Computed values

[r²SCAN] InGa4N5 [I-4], neutral N vacancy (next to 3 Ga and 1 In), 30-atom cell, from the pure elements: formation enthalpy = 3.5 eV
[SevenNet-l3i5 (machine-learned potential)] GeSi9 [R3m], neutral missing Si atom (site 8 of 9), 30-atom cell, Ge-rich: formation enthalpy = 1.8 eV
[LDA] ZrMoSe4 [P-6m2], neutral O interstitial, 24-atom cell, from the pure elements (remark: doubtful: it includes the strain energy of another functional's geometry): formation enthalpy = -3.0 eV
[PET-MAD-S 1.6 (machine-learned potential)] HfNbZr2O8 [Fmm2], neutral Nb-on-Zr antisite defect, 24-atom cell, from the pure elements: formation enthalpy = 3.7 eV
[SevenNet-l3i5+D3(BJ) (machine-learned potential)] TaNb2N3 [R32], neutral missing Nb atom, under -1% of biaxial strain in the (0001) plane, 24-atom cell, from the pure elements: formation enthalpy = 3.8 eV
[GGA-PBEsol] CsTiF3 [Pm-3m], neutral missing Ti atom, 40-atom cell, from the pure elements: formation enthalpy = -1.7 eV
[PBE+D3(BJ)] Ga4TeSeS2 [P3m1], neutral missing Ga atom (site 2 of 4), 32-atom cell, from the pure elements: formation enthalpy = 2.8 eV
[PET-MAD-S 1.6 (machine-learned potential)] FePtSi4 [R-3m], neutral missing Si atom (3-fold site), 24-atom cell, from the pure elements: formation enthalpy = 2.0 eV
[vdW-DF-C09] FeSi-type RuSi [P213], neutral Ru vacancy, 32-atom cell, Si-rich (remark: doubtful: it includes the strain energy of another functional's geometry): formation enthalpy = 0.3 eV
[GGA-PBE] HfZr4Se10 [R-3m], neutral missing Se atom (site 5 of 5), 45-atom cell, from the pure elements (remark: doubtful: it includes the strain energy of another functional's geometry): formation enthalpy = 0.1 eV
[RPBE] TaNbC2 [P4/mmm], neutral missing Ta atom, 32-atom cell, from the pure elements (remark: doubtful: it includes the strain energy of another functional's geometry): formation enthalpy = 4.1 eV
[PET-MAD-S 1.6 (machine-learned potential)] HfZrCN [P4/mmm], neutral missing N atom, 32-atom cell, from the pure elements: formation enthalpy = 3.7 eV
[TPSS] SnOS [P213], neutral S vacancy, 24-atom cell, from the pure elements (remark: doubtful: it includes the strain energy of another functional's geometry): formation enthalpy = 1.4 eV
[GGA-PBEsol] In2Ga3AlSb6 [P3m1], neutral missing In atom (site 2 of 2), 36-atom cell, from the pure elements (remark: doubtful: it includes the strain energy of another functional's geometry): formation enthalpy = 1.0 eV
[RPBE] MgCdIn4O8 [F-43m], neutral missing O atom (next to 3 In and 1 Mg), 28-atom cell, from the pure elements (remark: doubtful: it includes the strain energy of another functional's geometry): formation enthalpy = 3.9 eV
[AM05] Mg3In2SiO8 [P1], neutral missing In atom (site 1 of 2), 28-atom cell, from the pure elements (remark: doubtful: it includes the strain energy of another functional's geometry): formation enthalpy = 9.1 eV